When the Mg$_\text{B}$–O$_\text{N}$ center in h-BN (at the measured lattice, charge -1, spin 1/2, about Cs symmetry, nucleus: N with 3 B at 1.43 to 1.48 Å, 1.48 Å from the atom with the most spin, mean of 2 alike) is calculated with HSE06, the principal component of A(¹⁴N) with the smallest absolute value is 8.51 MHz, the ¹⁴N principal hyperfine coupling constant (middle by magnitude) is 8.74 MHz, the largest-magnitude principal value of the ¹⁴N hyperfine tensor is 14.3 MHz and the core polarisation term of the ¹⁴N isotropic HFCC is -1.19 MHz.

When the Ag$_\text{i}$ defect in wurtzite GaN (P6$_{3}$mc, #186) (charge +2, spin 1/2, about Cs symmetry, nucleus: N with 3 Ga at 1.90 to 2.01 Å and 1 Ag at 2.07 Å, with the most spin) is calculated with HSE06, the principal component of A(¹⁴N) with the smallest absolute value is -3.78 MHz, the ¹⁴N principal hyperfine coupling constant (middle by magnitude) is -4.15 MHz, the largest-magnitude principal value of the ¹⁴N hyperfine tensor is 86.6 MHz and the core polarisation term of the ¹⁴N isotropic HFCC is -30.9 MHz.